Computed values

crystal  case  method  remark  result
amorphous indium-zinc oxide (1:2 In:Zn)  defect-free, quenched sample 3  HSE06 ΔSCF on r²SCAN geometries  such values missed their lab check; a learned potential made the glass  Δ[EB(O 1s) − EB(In 3d)] (mean binding energies, relative to crystalline In2O3) -0.04 eV; Δ[EB(O 1s) − EB(Zn 2p)] (mean binding energies, relative to crystalline ZnO) -0.40 eV
a-InGaZnO (In:Ga:Zn = 3:2:1)  defect-free, quenched sample 6  HSE06 ΔSCF on r²SCAN geometries  such values missed their lab check; a learned potential made the glass  Δ[EB(O 1s) − EB(In 3d)] (mean binding energies, relative to crystalline In2O3) 0.06 eV; change in the site-averaged binding-energy spacing ΔEB(O 1s − Ga 2p) on going from crystalline β-Ga2O3 to the sample -0.40 eV; Δ[EB(O 1s) − EB(Zn 2p)] (mean binding energies, relative to crystalline ZnO) -0.38 eV